DFT results

When Mg2ZrTiO6 in P21/c is calculated with TPSSh (remark: doubtful: it includes the strain energy of another functional's geometry), the mixing energy relative to MgTiO3 and MgZrO3 in the Pnma structure is 12.48 meV/atom.